Simulation summary

HSE06 run on Mg2InN in R-3m, (11-20) surface, 9.6 Å film (remark: doubtful: it includes the strain energy of another functional's geometry) finished: surface formation energy = 1.2 J/m2
PBEsol run on PtSrBaGe in R3m, (11-20) slab, thickness t = 4.4 Å finished: surface formation energy = 0.6 J/m2
PBEsol run on VTa3N4 in P-6m2, (11-20) slab, thickness t = 4.3 Å finished: surface formation energy = 3.4 J/m2
r²SCAN+SOC run on Ta2Ge in Pnma, (100) surface, 10.2 Å film (remark: doubtful: it includes the strain energy of another functional's geometry) finished: surface formation energy = 3.1 J/m2
r²SCAN+SOC run on MoZr2Mg in P4/mmm, (110) slab, thickness t = 4.8 Å finished: surface formation energy = 1.6 J/m2
r2SCAN run on NiIr4Y5 in P4/mmm, (110) slab, thickness t = 9.4 Å finished: surface formation energy = 1.4 J/m2
PET-OMAD-S (machine-learned potential) run on Ga3RhCa3Ge2 in P-62m, (10-10) slab, thickness t = 5.9 Å finished: surface formation energy = 1.0 J/m2
sX-LDA run on SrLiAs in Pnma, (010) slab, thickness t = 11.2 Å (remark: doubtful: it includes the strain energy of another functional's geometry) finished: surface formation energy = 0.8 J/m2
PBEsol run on Ag5F6 in C2/m, (010) surface, 4.9 Å film finished: surface formation energy = 0.7 J/m2
PBEsol run on Ir5Fe in Cm, (010) slab, thickness t = 8.1 Å finished: surface formation energy = 3.3 J/m2
HISS run on PtCaGe in P2_1/c, (001) slab, thickness t = 10.5 Å (remark: doubtful: it includes the strain energy of another functional's geometry) finished: surface formation energy = 1.4 J/m2
PBEsol run on BiInO4 in Cmmm, (010) slab, thickness t = 10.6 Å finished: surface formation energy = 0.6 J/m2
rev-vdW-DF2 run on IrBiSb in P21/c, (100) surface, 12.2 Å film (remark: doubtful: it includes the strain energy of another functional's geometry) finished: surface formation energy = 1.0 J/m2
SG4 run on CdSnO3 in P21/m, (010) surface, 11.4 Å film (remark: doubtful: it includes the strain energy of another functional's geometry) finished: surface formation energy = 1.1 J/m2
vdW-DF-cx run on Y2CaAs2 in P4/mbm, (101) slab, thickness t = 10.5 Å (remark: doubtful: it includes the strain energy of another functional's geometry) finished: surface formation energy = 1.5 J/m2
HSE06 run on KRbSb2S4 in C2, (100) slab, thickness t = 7.6 Å finished: surface formation energy = 0.2 J/m2
LDA+SOC run on hcp Sn in P63/mmc, (0001) surface, 10.7 Å film (remark: doubtful: it includes the strain energy of another functional's geometry) finished: surface formation energy = 0.6 J/m2 [measured: Sn (I41/amd): mean surface energy = 0.68 J/m² (solid at melting point)]
r2SCAN run on MnMg2Se3 in Imm2, (100) slab, thickness t = 4.2 Å (remark: not the ground state) finished: surface formation energy = 0.5 J/m2
MACE-MPA-0 (machine-learned potential) run on ZnAgZr4 in P4/mmm, (110) slab, thickness t = 9.2 Å finished: surface formation energy = 1.5 J/m2
MACE-MPA-0 (machine-learned potential) run on AlAg2Ba in R-3m, (10-10) slab, thickness t = 7.9 Å finished: surface formation energy = 0.7 J/m2
r2SCAN run on CrMo3C2N2 in P3m1, (11-20) surface, 5.6 Å film finished: surface formation energy = 2.8 J/m2
HSEsol run on Y4TaN5 in I4, (110) surface, 21.1 Å film (remark: doubtful: it includes the strain energy of another functional's geometry) finished: surface formation energy = 2.0 J/m2
PET-OMat-S (machine-learned potential) run on AgNiCo2 in I4/mmm, (100) slab, thickness t = 7.1 Å finished: surface formation energy = 1.6 J/m2
PBEsol run on AlGa4N2P3 in R3m, (11-20) slab, thickness t = 3.6 Å finished: surface formation energy = 0.5 J/m2
HSE06 run on InAl4As3Sb2 in Imm2, (010) surface, 6.3 Å film finished: surface formation energy = 0.7 J/m2
optB88-vdW run on KAuBr3 in C2/m, (100) surface, 5.4 Å film (remark: doubtful: it includes the strain energy of another functional's geometry) finished: surface formation energy = 0.3 J/m2
r2SCAN run on CoMnB2 in Pmc2_1, (010) slab, thickness t = 4.0 Å finished: surface formation energy = 2.2 J/m2
HISS run on Sr2AlO4 in I4/mmm, (001) surface, 6.2 Å film (remark: doubtful: it includes the strain energy of another functional's geometry) finished: surface formation energy = 0.6 J/m2
HSEsol run on PtSnO4 in Cmmm, (100) slab, thickness t = 6.5 Å (remark: doubtful: it includes the strain energy of another functional's geometry) finished: surface formation energy = 1.6 J/m2
r2SCAN run on Al2CuAg2 in R-3m, (10-11) slab, thickness t = 7.4 Å (remark: doubtful: the reference from which the result counts may be unsound) finished: surface formation energy = 1.0 J/m2
PBEsol run on Ni2Pt2Fe in R3m, (11-20) slab, thickness t = 8.0 Å finished: surface formation energy = 2.4 J/m2
mBEEF run on full-Heusler Ru2TiSi, (110) slab, thickness t = 18.9 Å (remark: doubtful: it includes the strain energy of another functional's geometry) finished: surface formation energy = 2.7 J/m2